DFT results

## gas-phase reaction WCl5 + Si(OH)2(OSiH3)2 → W(OSi(OH)(OSiH3)2)Cl4 + HCl, second reactant: a molecular model of a geminal silanol; surface modeled: silica
PW6B95-D3(BJ)//ωB97X-D3(BJ) results
remark: not checked against measurements; strong spin-orbit coupling is left out
enthalpy barrier at 298 K with respect to the free reactants on the doublet potential energy surface: -19.8 kJ/mol